Calculated properties

Crystal, Symmetry, System, Functional, Remark, Result
C₂H₂Cl₄, P2₁/c, -, r²SCAN, doubtful, harmonic average of the effective mass of holes over crystal directions 3.078 m0
SrCd2Br6, C2/m, -, DFT-LDA, -, harmonic average of the effective mass of holes over crystal directions 1.641 m0
TiAlAuSe₄, I4̄, -, TASK, -, harmonic average of the effective mass of holes over crystal directions 1.460 m0; median of the energy distribution of optical transitions 3.748 eV
Al₂ZnO₄ spinel, -, -1% uniaxial strain along [110], r²SCAN, doubtful, harmonic average of the effective mass of holes over crystal directions 1.018 m0
SnNaK₂OF₅, I4mm, -, r²SCAN, -, harmonic average of the effective mass of holes over crystal directions 2.887 m0
Sr2Zr3O8, C2/m, at 8 GPa, GGA-PBEsol, -, harmonic average of the effective mass of holes over crystal directions 1.969 m0
GaSc₄YN₆, P2/m, +3% uniaxial strain along [100], GGA-PBEsol, doubtful: the gap is so narrow that the bands may be inverted, harmonic average of the effective mass of holes over crystal directions 0.320 m0
high quartz (SiO₂), -, -, GGA-PBEsol, doubtful, harmonic average of the effective mass of holes over crystal directions 2.764 m0
Ge2Bi2S2Te3, R3m, +0.8% biaxial strain in the (0001) plane, rev-vdW-DF2, -, harmonic average of the effective mass of holes over crystal directions 0.446 m0; strain energy 0.761 meV atom⁻¹; mean in-plane stress (negative in compression) 0.568 GPa
Cs2ThBr6, Fm-3m, -, r²SCAN, doubtful, harmonic average of the effective mass of holes over crystal directions 1.625 m0
Y₂OS₂, P4/nmm, on the lattice of Bi2OS2, rVV10, doubtful: the gap is so narrow that the bands may be inverted, harmonic average of the effective mass of holes over crystal directions 1.129 m0
Rb₂SiH₆, Fm3̄m, -3% biaxial strain in the (111) plane, mTASK, -, harmonic average of the effective mass of holes over crystal directions 2.562 m0
Pb₂Zn₂SSe₃, P3m1, -, r²SCAN, -, harmonic average of the effective mass of holes over crystal directions 0.737 m0
C₂H₃P, Cmc2₁, on the lattice of C2H3As, rVV10, -, harmonic average of the effective mass of holes over crystal directions 2.303 m0
Be₄HgSSe₄, R3m, -, GGA-PBEsol, -, harmonic average of the effective mass of holes over crystal directions 0.415 m0
C₂₂H₁₅F₂O₆P, P1, -, MGGAC, doubtful, harmonic average of the effective mass of holes over crystal directions 2.510 m0